Computed values

RuPtGaAl (space group F-43m)
functional: PBEsol+DMFT
max. long-lived d moment (PM state): 0.095 μB
max. instantaneous d moment: 1.393 μB
quasiparticle mass enhancement 1/Z: 1.111

orthorhombic Sc2Co2Al (space group Immm)
functional: PBEsol+DMFT
max. long-lived d moment (PM state): 0.161 μB
max. instantaneous d moment: 1.402 μB
quasiparticle mass enhancement 1/Z: 1.221

orthorhombic Ti2TaSi6 (space group C222)
functional: PBEsol+DMFT
max. long-lived d moment (PM state): 0.085 μB
max. instantaneous d moment: 1.631 μB
quasiparticle mass enhancement 1/Z: 1.069

NiCo3 (space group Pmmm)
functional: PBEsol+DMFT
max. long-lived d moment (PM state): 0.910 μB
max. instantaneous d moment: 1.652 μB
quasiparticle mass enhancement 1/Z: 2.425

orthorhombic Mn3CoB2 (space group Fmm2)
functional: PBEsol+DMFT
max. long-lived d moment (PM state): 1.527 μB
max. instantaneous d moment: 2.433 μB
quasiparticle mass enhancement 1/Z: 2.404

rhombohedral Ag2TiCl6 (space group R-3)
functional: PBEsol+DMFT
max. long-lived d moment (PM state): 0.000 μB
max. instantaneous d moment: 1.296 μB

cubic Ni2SiO4 (dinickel orthosilicate) (space group Fd-3m), +1.6% biaxial strain in the (110) plane
functional: PBEsol+DMFT
max. long-lived d moment (PM state): 1.884 μB
max. instantaneous d moment: 1.914 μB

orthorhombic Ru2AuAl3 (space group Cmmm)
functional: PBEsol+DMFT
max. long-lived d moment (PM state): 0.046 μB
max. instantaneous d moment: 1.362 μB
quasiparticle mass enhancement 1/Z: 1.096

Heusler TiCo2Al (space group Fm-3m)
functional: PBEsol+DMFT
max. long-lived d moment (PM state): 0.360 μB
max. instantaneous d moment: 1.582 μB
quasiparticle mass enhancement 1/Z: 1.681

FeIr2Rh (space group I-4m2), at 6 GPa
functional: PBEsol+DMFT
max. long-lived d moment (PM state): 1.748 μB
max. instantaneous d moment: 2.388 μB
quasiparticle mass enhancement 1/Z: 2.460

LaCuO3 (space group R-3c)
functional: PBEsol+DMFT
max. long-lived d moment (PM state): 0.106 μB
max. instantaneous d moment: 0.941 μB
quasiparticle mass enhancement 1/Z: 1.319

tetragonal Cu2Co2PtNi (space group P4/mmm), -1% biaxial strain in the (001) plane
functional: PBEsol+DMFT
max. long-lived d moment (PM state): 1.425 μB
max. instantaneous d moment: 1.804 μB
quasiparticle mass enhancement 1/Z: 3.940

Na2LiFe3O6 (space group C2/m)
functional: PBEsol+DMFT
max. long-lived d moment (PM state): 4.727 μB
max. instantaneous d moment: 4.752 μB

monoclinic BaNbP2O8 (space group C2/m), +0.75% uniaxial strain along [100]
functional: PBEsol+DMFT
max. long-lived d moment (PM state): 0.934 μB
max. instantaneous d moment: 1.488 μB

tetragonal TiSn (space group I4/mmm)
functional: PBEsol+DMFT
max. long-lived d moment (PM state): 0.259 μB
max. instantaneous d moment: 1.679 μB
quasiparticle mass enhancement 1/Z: 1.246

trigonal Ni2Cd3 (space group P-3m1), on the lattice of Pd2Cd3
functional: PBEsol+DMFT
max. long-lived d moment (PM state): 0.137 μB
max. instantaneous d moment: 0.923 μB
quasiparticle mass enhancement 1/Z: 1.502

hexagonal palladium monotelluride, -0.5% biaxial strain in the (0001) plane
functional: PBEsol+DMFT
max. long-lived d moment (PM state): 0.027 μB
max. instantaneous d moment: 0.748 μB
quasiparticle mass enhancement 1/Z: 1.031

PtFe3 (space group R-3m)
functional: PBEsol+DMFT
max. long-lived d moment (PM state): 2.363 μB
max. instantaneous d moment: 2.683 μB

Ti2MoRu (space group Fm-3m)
functional: PBEsol+DMFT
max. long-lived d moment (PM state): 0.155 μB
max. instantaneous d moment: 1.764 μB
quasiparticle mass enhancement 1/Z: 1.135

BaCu3O4 (space group Cmmm)
functional: PBEsol+DMFT
max. long-lived d moment (PM state): 0.457 μB
max. instantaneous d moment: 0.909 μB
quasiparticle mass enhancement 1/Z: 3.124

tetragonal TiNbSe (space group P4/nmm)
functional: PBEsol+DMFT
max. long-lived d moment (PM state): 0.084 μB
max. instantaneous d moment: 1.735 μB
quasiparticle mass enhancement 1/Z: 1.147

MnFeB2 (space group Amm2), +4.5% biaxial strain in the (001) plane
functional: PBEsol+DMFT
max. long-lived d moment (PM state): 1.824 μB
max. instantaneous d moment: 2.547 μB

monoclinic TiIn3N4 (space group Pm)
functional: PBEsol+DMFT
max. long-lived d moment (PM state): 0.170 μB
max. instantaneous d moment: 1.316 μB
quasiparticle mass enhancement 1/Z: 1.150

trigonal PdNiAgIn2 (space group P3m1), at 4 GPa
functional: PBEsol+DMFT
max. long-lived d moment (PM state): 0.058 μB
max. instantaneous d moment: 0.934 μB
quasiparticle mass enhancement 1/Z: 1.122